First-principles data

At the HSE level, Al₂BMnO₆ in Pnma, no. 62 shows a net magnetic moment of 0.00 μB/atom.
According to r²SCAN, a (11̄0)-oriented AlCo₃NiSi₃ surface in P1, no. 1 (non-spin-polarized) has a surface energy of 2.22 J/m2.
At the r²SCAN+U level, Cr₂GeO₅ in Pmmn, no. 59 shows a formation energy of -2.18 eV/atom.
At the r²SCAN level, Ba2MoO4 in Pnma shows a density of 5.66 g/cm³ and a cohesive energy of 5.55 eV/atom.
According to r²SCAN+U, Co₃O₄Zn in I4̄2m, no. 121 has a volume of 11.9 Å³/atom.
At the r²SCAN level, TiCrSi2 in Pbam shows a net magnetic moment of 0.00 μB/atom.
According to r²SCAN+rVV10, CuInN₄SiSn₂ in P2₁/c, no. 14 has a volume of 13.9 Å³/atom.
According to r²SCAN, AlNiP₄Si₂ in I4̄2m, no. 121 has a density of 3.08 g/cm³, an energy above competing phases of 62 meV/atom, a cohesive energy of 4.26 eV/atom and a states at Fermi level of 0.43 per eV per atom.
According to r²SCAN, WC-type BOs has a density of 16.18 g/cm³, an energy above competing phases of -16 meV/atom, a cohesive energy of 7.42 eV/atom and a states at Fermi level of 0.24 per eV per atom.
According to r²SCAN, Al₇Mn₃Sc₃Si₅ in P6₃/mmc, no. 194 has a formation energy of -0.46 eV/atom.
At the r²SCAN level, Cu₅Na₄O₁₀ in C2/m, no. 12 shows a net magnetic moment of 0.05 μB/atom.
According to r²SCAN, O₅ScYZr in P1̄, no. 2 has a formation energy of -3.78 eV/atom.
At the r²SCAN level, Mo₂Nb₂O₁₁ in Cm, no. 8 shows a density of 4.35 g/cm³, an energy above competing phases of 20 meV/atom and a cohesive energy of 6.13 eV/atom.
At the HSE level, tetragonal tungsten bronze K₂Nb₅O₁₅Tb (remark: 4f levels left out) shows a theoretical band gap of 3.35 eV.
At the r²SCAN+rVV10 level, GeO₆Sn₂ in P2₁2₁2, no. 18 shows a net magnetic moment of 0.00 μB/atom.
At the r²SCAN level, Be₂Na₂O₄Zn in Cm, no. 8 shows a density of 2.86 g/cm³, an energy above competing phases of 151 meV/atom and a cohesive energy of 4.54 eV/atom.